When hole transport in Cd2IP3 (C2/c) is calculated with r²SCAN+SOC, the Seebeck coefficient at 300 K (doping 1e+18 per cm³) is 512 μV/K, the Seebeck coefficient at 300 K (doping 1e+19 per cm³) is 317 μV/K, the Seebeck coefficient at 300 K (doping 1e+20 per cm³) is 150 μV/K and the Seebeck coefficient at 300 K (doping 1e+21 per cm³) is 67 μV/K.